Computed values

Compound  Space group  System  measured  Theory  Remark  Surface energy σ [J/m^2]
hcp gold(101̄0)  P6₃/mmc, hexagonal  5.0 Å thick film  Au (Fm-3m): mean surface energy = 1.41 J/m² (at melting point, in vacuum, zero creep)  PET-OMat-S (machine-learned potential)  -  0.58
monoclinic RbAuI₃(100)  C2/m, monoclinic  17.6 Å thick film  -  MACE-MPA-0 (machine-learned potential)  -  0.09
cubic NbNiSi(110)  F4̄3m, cubic  9.9 Å thick film  -  optB88-vdW  doubtful: it includes the strain energy of another functional's geometry  1.93
Ga2AlNAs2  I-4m2  (100) surface, 3.8 Å film  -  PBEsol+D3(BJ)  doubtful: it includes the strain energy of another functional's geometry  0.81
rhombohedral zinc silicon nitride(112̄0)  R3m, rhombohedral  7.6 Å thick film  -  PBE  doubtful: it includes the strain energy of another functional's geometry  0.98
orthorhombic IrRh(110)  Pmmm, orthorhombic  4.4 Å thick film  -  PET-OMAD-S (machine-learned potential)  -  2.33
orthorhombic W₃GeSi₅(010)  Fmm2, orthorhombic  13.8 Å thick film  -  PET-OMat-S (machine-learned potential)  -  2.04
ScTaO4  C2/m  (001) surface, 13.0 Å film  -  PBE  doubtful: it includes the strain energy of another functional's geometry  0.49
t-zirconia(100)  -  7.2 Å thick film  ZrO2 (tetragonal, P42/nmc): mean surface energy = 0.9 J/m² (nanostructure, surface enthalpy, nanocrystalline samples, area from XRD crystallite size, oxide melt solution calorimetry)  PBE  -  0.87
B2 RuTi(110)  Pm3̄m, cubic  12.9 Å thick film  -  PBEsol  -  2.82
monoclinic MgCd₂ZnS₄(010)  Cm, monoclinic  10.0 Å thick film  -  PET-OMAD-S+D3(BJ) (machine-learned potential)  -  0.66
greenockite (cadmium sulfide)  -  (112̄0)-oriented surface, 6.3 Å thick film  -  PW91  doubtful: it includes the strain energy of another functional's geometry  0.36